Calculated properties

1. iPrOH adsorbed on amorphous SiO2 with 4.1 Si-CH3 per nm², coverage 0.69 per nm², intact: rev-vdW-DF2//r²SCAN+rVV10 (remark: not checked against measurements; one small patch, and a learned potential made the glass) adsorption energy (negative if bound) -0.50 eV